Calculated properties

Q: What does WC give for Al5InSb2As4 (P3m1)?
A: The V/N is 25.8 Å3/atom.

Q: What does PBEsol give for Ba6Bi3Se2 (I4/mmm)?
A: The V/N is 44.7 Å3/atom.